Simulation summary

Pd5Ni5Fe2 (Pmm2, no. 25), Pmm2 order with 67% unlike pairs | EAM (force field) (remark: without LO-TO splitting) | highest-frequency Γ mode without LO–TO splitting 256 cm-1
BiCaS2Br (C2/m, no. 12) | MACE-MPA-0 (machine-learned potential) | cell volume per atom 28.2 Å³ per atom
B5PAs2Sb2 (I-4m2, no. 119) | r2SCAN | hole conductivity effective mass (directional harmonic mean) 0.220 m_0 | GH 117.4 GPa | Young's modulus (Voigt–Reuss–Hill average) 269.7 GPa | c11 297.4 GPa | c12 19.30 GPa
SnCaS2 (P4/nmm, no. 129), started as P21/m | vdW-DF-cx | enthalpy of formation -1.52 eV/atom
Zn2Ni4CoFeC2 (I4/mmm, no. 139) | r2SCAN | c33 478.5 GPa | c44 91.73 GPa | Poisson's ratio νH in the Hill approximation 0.311 | longitudinal wave speed cL in a polycrystal 6.617 km s⁻¹ | vt (polycrystal) 3.468 km s⁻¹ | Debye temperature ΘD from the average sound velocity 531.2 K
Nb5Zn (P4/mmm) | MACE-MPA-0 (machine-learned potential) (remark: without LO-TO splitting) | highest-frequency Γ mode without LO–TO splitting 192 cm-1
HfPt2S6 (P-31m) | HSE06+D3(BJ) | calculated band gap 1.99 eV
RhPtCa2Si2 (P21/m, no. 11), +1.5% biaxial strain in the (001) plane | PBEsol | DOS within ~0.4 eV of EF 0.528 states/eV per atom | ΔE vs. the undeformed cell 3.072 meV atom⁻¹ | average of the two in-plane principal stresses (tension taken as positive) 1.758 GPa